With HSE06 + transition-state theory with r2SCAN prefactors, we obtain for an O vacancy in amorphous InGaZnO4 (cooled at 270 K/ps) (168-atom sample no. 8) (remark: a learned potential made the glass; not checked against measurements; corrected for the glass's own relaxation) a log10 D (cm²/s) at 100 °C, q = +2 of -19.4, a log10 D (cm²/s) at 200 °C, q = +2 of -15.7, a log10 D (cm²/s) at 300 °C, q = +2 of -13.3 and a log10 D (cm²/s) at 400 °C, q = +2 of -11.6.